Computed values

When rhombohedral Zr2Hf2CsN5 [R-3m] is calculated with r²SCAN, the net magnetization is 0.00 μB per atom.
We ran r²SCAN on orthorhombic Hf4Si5Se [Cmcm] and found that its net magnetization is 0.00 μB per atom.
When triclinic TaIrF9 [P-1] is calculated with r2SCAN+D4 (remark: the magnetic order is undecided), the net magnetization is 0.09 μB per atom.
When monoclinic VCoLa2O6 [P2_1/c] is calculated with r²SCAN (remark: the magnetic order is undecided), the net magnetization is 0.20 μB per atom.
When orthorhombic AlCuBaNa2Si3 [Pmn2_1] is calculated with r2SCANh, the net magnetization is 0.00 μB per atom.
When orthorhombic NiFeP [Pnma] is calculated with r²SCAN, the net magnetization is 0.00 μB per atom.
When LaBO3 [R-3c] is calculated with r²SCAN, the net magnetization is 0.00 μB per atom.
When rhombohedral Al5Ni2Se2 [R-3m] is calculated with r²SCAN, the net magnetization is 0.00 μB per atom.
When Na2VCl6 [R-3] is calculated with r2SCAN+rVV10, the net magnetization is 0.11 μB per atom.
When Ta2Mo2GaB4 [Immm] is calculated with r²SCAN, the net magnetization is 0.00 μB per atom.
We ran r²SCAN on tetragonal Sc4Y3LiSi3Te [P4/nmm] (remark: the magnetic order is undecided) and found that its net magnetization is 0.26 μB per atom.
We ran r²SCAN on monoclinic K2Y4C7N14 [C2/m] and found that its net magnetization is 0.00 μB per atom.